First-principles data

Formula; Space group; Method; Remark; Formation energy per atom [eV per atom]
ZrSiTe; P4/nmm; DFT-LDA; doubtful: it includes the strain energy of another functional's geometry; -0.9
TiNbCo6; P4/mmm; DFT (PBE); doubtful: it includes the strain energy of another functional's geometry; -0.2